Simulation summary

At the r2SCAN meta-GGA level, the (110) facet of tetragonal CuIn4Y5 (space group P4/mmm) (4.9 Å film) shows a density of states within about 0.2 eV of the Fermi level of 0.884 states/eV per atom.

At the PET-OMat-S (machine-learned potential) level, the (110) facet of tetragonal CrN3TiZr (space group I4mm) (6.5 Å film) shows a surface energy of 0.9 J/m2.

According to r²SCAN+D3(BJ), neutral antisite rubidium on the calcium sublattice in tetragonal Bi2CaMgRb2 (space group P-4m2) (24-atom cell) has a net spin moment of the cell of 1 μB and a largest spin moment on one atom of 0.143 μB.

At the DFT (PBEsol) level, a selenium-on-sulfur substitution (4-fold site) in tetragonal Co8RuS8 (space group I4/mmm) (1 in 16) shows a density of states within about 0.4 eV of the Fermi level of 0.567 states/eV per atom.

According to r²SCAN+D3(BJ)-ATM, the (110) facet of tetragonal Ru5SnTi4 (space group P4/mmm) (8.7 Å film) has a work function of 4.5 eV.

According to DD-r²SCANH, In substituting for Al in LuAlO3 (space group Imma) (1 in 8) has a computed widest gap near the Fermi level of 7.257 eV and a computed gap between filled and empty levels of 7.257 eV.

According to DFT (PBEsol), monoclinic AuCaGaIn (space group C2/m) has a shortest distance between two atoms of 2.667 Å.

At the DFT (PBEsol) level, the (010) facet of monoclinic Ga2LaSr (space group P2_1/m) (4.3 Å film) shows a work function of 2.6 eV.

According to HSE06 hybrid DFT, a selenium-on-sulfur substitution (next to 3 Re) in rhombohedral Re3S4SnTe4 (space group R3m) (1 in 16) (remark: doubtful: it includes the strain energy of another functional's geometry) has a substitution energy of 0.3 eV.

According to PET-OMat-S (machine-learned potential), tetragonal ordered Mg2Si0.5Ge0.5 (space group P4/mmm) has an elastic Debye temperature of 487.0 K.

According to DFT (PBEsol), a nitrogen-on-carbon substitution in hexagonal AuC2Nb4Si (space group P-6m2) (1 in 8) has a density of states within about 0.4 eV of the Fermi level of 0.499 states/eV per atom.

According to DFT (PBEsol), a bismuth-on-germanium substitution in cubic GePtSn (space group F-43m) (1 in 8) has a substitution energy of 0.7 eV.

At the r2SCAN meta-GGA level, HfZrMoIr (space group F-43m) shows a density of states within about 0.2 eV of the Fermi level of 0.822 states/eV per atom and a mean Fermi velocity of 4.046 10⁵ m/s.

At the GAM level, the (001) surface of HgSe (space group Pmmn) (6.4 Å film) (remark: doubtful: it includes the strain energy of another functional's geometry) shows a surface energy of 0.3 J/m2.

At the HSE06 hybrid DFT level, Ni substituting for Zn in ilmenite-type ZnSiO3 (space group R-3) (1 in 8) shows a computed widest gap near the Fermi level of 5.715 eV, a computed gap between filled and empty levels of 5.715 eV, a net spin moment of the cell of 2 μB and a largest spin moment on one atom of 1.733 μB.

At the HSE06 hybrid DFT level, the (11-20) facet of rhombohedral GaLa4Zn3 (space group R-3m) (10.4 Å film) shows a work function of 2.9 eV.